First-principles data

Q: What does r2SCAN meta-GGA give for B₆Bi (Pm-3m, #221)?
A: The formation energy from the elements is 0.37 eV atom⁻¹.

Q: What does r²SCAN+rVV10 give for PbBi₂Te₂ (R-3m, #166)?
A: The formation energy from the elements is -0.12 eV atom⁻¹.